We ran r2SCAN+rVV10 with HSE06 band edges on the TaRuSb(110)/Sc2S3(001) interface and found that its barrier height for holes going from TaRuSb to Sc2S3 is 1.30 eV and its barrier height for electrons going from Sc2S3 to TaRuSb is 0.613 eV.

We ran r2SCAN+rVV10 with HSE06 band edges on the ZnTiO3(0001)/CaCO3(0001) interface and found that its barrier height for holes going from ZnTiO3 to CaCO3 is 1.21 eV and its barrier height for electrons going from CaCO3 to ZnTiO3 is -1.16 eV.

When BaSi2O5(100) with a RuB2(100) overlayer is calculated with r2SCAN+rVV10 (remark: this method failed a lab check: work of separation), the work of separation per unit area is 0.329 J/m².

When P21/m HfS3(001) on P42/mnm Bi2MgO6(110) is calculated with r2SCAN+rVV10 with HSE06 band edges, the barrier height for holes going from HfS3 to Bi2MgO6 is 0.275 eV and the barrier height for electrons going from Bi2MgO6 to HfS3 is 1.14 eV.

When the Sr2In2O5(100)/Mg2SiO4(101) interface is calculated with r2SCAN+rVV10 with HSE06 band edges, the barrier height for holes going from Sr2In2O5 to Mg2SiO4 is 1.74 eV and the barrier height for electrons going from Mg2SiO4 to Sr2In2O5 is -2.74 eV.

When CuInTe2(001) with a BP(100) overlayer, fit 2 is calculated with r2SCAN+rVV10, the work of separation per unit area is 1.82 J/m², the shortest film–substrate distance is 2.21 Å and the interfacial dipole is 0.186 eV.

We ran r2SCAN+rVV10 with HSE06 band edges on the TiS3(001)/CaO2(001) interface and found that its barrier height for holes going from TiS3 to CaO2 is 0.845 eV and its barrier height for electrons going from CaO2 to TiS3 is -3.18 eV.

When the MoGe2(001)/InGaSb2(100) [zincblende (110)] interface is calculated with r2SCAN+rVV10 with HSE06 band edges (remark: this method failed a lab check: a barrier's change between two metals on one substrate), the Ec − EF at the interface is -0.0847 eV and the EF − Ev at the interface is 0.197 eV.

When the In2Si2O7(110)/LaSeF(10-10) interface is calculated with r2SCAN+rVV10 with HSE06 band edges, the barrier height for holes going from In2Si2O7 to LaSeF is -2.27 eV and the barrier height for electrons going from LaSeF to In2Si2O7 is 0.0626 eV.

When WSi2N4 on BiBrTe is calculated with HSE06 with r2SCAN's spin-orbit shift, the calculated band gap of BiBrTe is 1.41 eV and the calculated band gap of WSi2N4 is 2.73 eV.

When HfSiO4(100) with a Ti4O5(100) overlayer is calculated with r2SCAN+rVV10, the shortest film–substrate distance is 2.02 Å and the interfacial dipole is -0.862 eV.

When MgAl2O4(110) with a Na(110) overlayer is calculated with r2SCAN+rVV10, the shortest film–substrate distance is 2.25 Å and the interfacial dipole is -0.0910 eV.